{"compound": "1,3-cyclohexadiene/W(110) adsorption system", "system": "chd: 1,3-cyclohexadiene", "method": "detailed balance with unit sticking on optB88-vdW//rev-vdW-DF2", "remark": "the same calculation in rev-vdW-DF2 missed its lab check on binding energies", "log₁₀ of the desorption rate coefficient in s⁻¹ at 200 °C": -8.5, "log₁₀ of the desorption rate coefficient in s⁻¹ at 300 °C": -3.9, "log₁₀ of the desorption rate coefficient in s⁻¹ at 400 °C": -0.6}
{"compound": "gaseous TeHEt", "method": "PBE0-D3(BJ)", "molecular dipole [D]": 1.43, "HOMO eigenvalue [eV]": -6.07, "theoretical E_gap (HOMO-LUMO) [eV]": 5.31, "ZPE [kJ/mol]": 188.6, "standard molar entropy at 298 K [J/(mol K)]": 315, "wavenumber of the strongest IR-active mode in the harmonic approximation [1/cm]": 2144}
{"compound": "P42/nmc tetragonal Hf0.5Zr0.5O2:(Ta,N), Ta on 6.25% of cation sites, N on 3.12% of anion sites", "system": "zero pressure, one Hf15Zr15Ta2O62N2 SQS", "method": "r2SCAN+rVV10", "remark": "not checked against measurements; the cell is held, and may deform if free", "orientationally averaged ε_∞": 5.05}
{"compound": "reactant adduct in the vapor-phase protolysis step TiF4 + CH3OH → Ti(CH3O)F3 + HF", "system": "spin multiplicity 1", "method": "r2SCAN-D4//ωB97X-D3(BJ)", "remark": "not checked against measurements", "enthalpy change from the free reactants at 298 K [kJ/mol]": -60.9}
{"compound": "the aqueous cleavage of the Ge-O bond of Ge(OH)3-OSiH3 (a cluster model of SiGe's oxide) by acetic acid", "system": "3 further explicit waters, etchant at 1 mol/L, associative path", "method": "ωB97M-V/C-PCM//B3LYP-D4", "remark": "this method missed its lab check; in ωB97M-V/SMD it lies below a neighboring minimum, so is no barrier from that side", "first transition-state free energy with respect to infinitely separated reactants (germanium–oxygen bond formation and hydrogen transfer, 25 °C) [kJ/mol]": 37.9}
{"compound": "gallium(III) phosphide", "system": "P interstitial, charge 0, spin 1/2, about Cs symmetry, nucleus: P with 1 P at 2.10 Å and 3 Ga at 2.31 to 2.41 Å, 2.1 Å from the atom with the most spin", "method": "HSE06", "net unpaired spin inside the atomic Voronoi polyhedron [electrons]": 0.134, "local s-channel spin population (PAW-sphere projection) [electrons]": 0.002, "net p-electron spin within the atom's projector augmented-wave sphere [electrons]": 0.071, "N_d↑ − N_d↓ in the atom's PAW sphere [electrons]": 0.003}
{"compound": "W on Nb's site in amorphous Ni60Nb40", "system": "mean over sites", "method": "RPBE on r2SCAN geometries", "remark": "the same calculation in r2SCAN missed its lab check; a learned potential made the glass; only 2 sites gave a value; sites were chosen for an easy hop of the host's atom", "activation energy offset from niobium self-diffusion by vacancy hopping (migration energy difference minus vacancy binding energy) [eV]": 0.53}
{"compound": "zinc blende boron arsenide", "system": "Fe at an interstitial site, defect conc. 1E20/cm³, zero charge, 2 unpaired e⁻, temp. 300 K, relaxation-time approx.", "method": "PBEsol (partly with r2SCAN force constants) + T-matrix and Boltzmann transport", "remark": "the same calculation in r2SCAN missed its lab check; leaves out scattering by the defect's spin or reorientation; from a small supercell, whose images affect the defect strongly", "frequency below which phonons carry 50% of the heat [THz]": 2.4, "phonon mean free path at 50% cumulative thermal conductivity [nm]": 550}